formula  theory  remark  result
reaction CN* → C* + N* on Si-terminated tetragonal WSi2(112)  harmonic transition-state theory on rev-vdW-DF2  this method missed its lab check on barriers; a much lower path may exist  log10 of the forward rate coefficient in s⁻¹ at 200 °C -10.2; log10 of the forward rate coefficient in s⁻¹ at 300 °C -6.5; log10 of the forward rate coefficient in s⁻¹ at 400 °C -3.9
reaction TiCpCl3* → TiCpCl2* + Cl* on Al-terminated γ-TiAl(110)  harmonic transition-state theory on rev-vdW-DF2  this method missed its lab check on barriers; only an estimate, as no saddle converged  log10 of the forward rate coefficient in s⁻¹ at 200 °C 9.9; log10 of the forward rate coefficient in s⁻¹ at 300 °C 10.2; log10 of the forward rate coefficient in s⁻¹ at 400 °C 10.4; log₁₀(k_−1/s⁻¹), reverse step, per site with θ = 1 for each reacting adsorbate, T = 300 °C 3.6; log10 of the fraction of gas-phase collisions with the surface that lead to reaction at 300 °C 0.0
cleavage of chlorine from surface-bound TaCl<sub>3</sub>, with TaCl<sub>2</sub> and Cl both staying adsorbed, on Al<sub>3</sub>Ta(110) terminated by aluminum  harmonic transition-state theory on RPBE//rev-vdW-DF2  may be bound too weakly, as this method favours another spin  log10 of the forward rate coefficient in s⁻¹ at 200 °C 9.9; log10 of the forward rate coefficient in s⁻¹ at 300 °C 10.4; log10 of the forward rate coefficient in s⁻¹ at 400 °C 10.8; log₁₀(k_−1/s⁻¹), reverse step, per site with θ = 1 for each reacting adsorbate, T = 300 °C 8.5; log10 of the fraction of gas-phase collisions with the surface that lead to reaction at 300 °C 0.0
dissociation of adsorbed AlCl3F into adsorbed AlCl2F and Cl on the Al/Ir-terminated IrAl(110) surface  harmonic transition-state theory on r²SCAN+rVV10//rev-vdW-DF2  the same calculation in rev-vdW-DF2 missed its lab check on barriers  log10 of the forward rate coefficient in s⁻¹ at 200 °C 7.1; log10 of the forward rate coefficient in s⁻¹ at 300 °C 8.1; log10 of the forward rate coefficient in s⁻¹ at 400 °C 8.8; log₁₀(k_−1/s⁻¹), reverse step, per site with θ = 1 for each reacting adsorbate, T = 300 °C 4.0
decomposition SiHF<sub>3</sub>* → SiF<sub>3</sub>* + H* over Si-terminated PtSi(011), indexed with b < a < c  harmonic transition-state theory on r²SCAN+rVV10//rev-vdW-DF2  the same calculation in rev-vdW-DF2 missed its lab check on barriers  log10 of the forward rate coefficient in s⁻¹ at 200 °C 8.7; log10 of the forward rate coefficient in s⁻¹ at 300 °C 9.2; log10 of the forward rate coefficient in s⁻¹ at 400 °C 9.6; log₁₀(k_−1/s⁻¹), reverse step, per site with θ = 1 for each reacting adsorbate, T = 300 °C -2.7; log10 of the fraction of gas-phase collisions with the surface that lead to reaction at 300 °C -3.9
the reaction NHN* → NH* + N* on Hf/N-terminated HfN(100)  harmonic transition-state theory on RPBE//rev-vdW-DF2  the program warned about an electronic state; only an estimate, as no saddle converged  log10 of the forward rate coefficient in s⁻¹ at 200 °C 0.6; log10 of the forward rate coefficient in s⁻¹ at 300 °C 2.8; log10 of the forward rate coefficient in s⁻¹ at 400 °C 4.3; log₁₀(k_−1/s⁻¹), reverse step, per site with θ = 1 for each reacting adsorbate, T = 300 °C 1.4
Co(CH<sub>3</sub>NC(CH<sub>3</sub>)NCH<sub>2</sub>)* → Co* + CH<sub>3</sub>NC(CH<sub>3</sub>)NCH<sub>2</sub>* on Co/Si-terminated CoSi(100)  harmonic transition-state theory on r²SCAN+rVV10//rev-vdW-DF2  the same calculation in rev-vdW-DF2 missed its lab check on barriers; the energy of spin polarization is rev-vdW-DF2's; the slab's lower magnetic state isn't used  log10 of the forward rate coefficient in s⁻¹ at 200 °C 2.0; log10 of the forward rate coefficient in s⁻¹ at 300 °C 3.8; log10 of the forward rate coefficient in s⁻¹ at 400 °C 5.0; log₁₀(k_−1/s⁻¹), reverse step, per site with θ = 1 for each reacting adsorbate, T = 300 °C 7.7
reaction Mo(NH2)Cp2* → MoCp2(NH)* + H* on Mo/N-terminated β-Mo2N(001)  harmonic transition-state theory on r²SCAN+rVV10//rev-vdW-DF2  the same calculation in rev-vdW-DF2 missed its lab check on barriers  log10 of the forward rate coefficient in s⁻¹ at 200 °C 2.0; log10 of the forward rate coefficient in s⁻¹ at 300 °C 3.9; log10 of the forward rate coefficient in s⁻¹ at 400 °C 5.3